{"compound": "Cs2MgI4", "space_group": "P21/m, #11", "method": "TASK", "mean electron effective mass [m_e]": 0.48}
{"compound": "Al3Ga2P2As3", "space_group": "Cm", "method": "DFT-HSE06", "calculated band gap [eV]": 2.12}
{"compound": "ordered K0.5Na0.5NbO3", "space_group": "Cm, #8", "method": "DFT-PBEsol", "mean electron effective mass [m_e]": 0.46}
{"compound": "AlB2N2As", "space_group": "P3m1, #156", "method": "rSCAN", "onset of strong absorption (10 per μm) [eV]": 3.636, "reflectance at 589 nm [%]": 20.94, "refractive index at 589 nm": 2.687, "extinction coefficient at 589 nm": 0.031, "refractive index at 193 nm": 3.146, "extinction coefficient at 193 nm": 1.118}
{"compound": "FeNi9Li2", "space_group": "P4/mmm, #123", "method": "PBEsol+DMFT", "largest lasting moment of a d shell in the paramagnet [μB]": 2.399, "largest instantaneous moment of a d shell [μB]": 2.664}
{"compound": "RhCoNi2Pt2", "space_group": "P1, #1", "system": "with the lattice vectors of RhCoNi2Ag2", "method": "DFT-r2SCAN", "remark": "doubtful: it relaxed to a cell whose proportions differ from the given one's by over 8%", "net magnetic moment [μB/atom]": 0.94}
{"compound": "InSe", "space_group": "C2/m", "system": "-1% biaxial strain in the (100) plane", "method": "TASK", "calculated band gap [eV]": 2.08, "experiment": "unstrained InSe (phase not stated): band gap 1.3 eV (300 K)"}
{"compound": "PtSn2V2S10", "space_group": "P-3m1, #164", "method": "GAM", "net magnetic moment [μB/atom]": 0.14}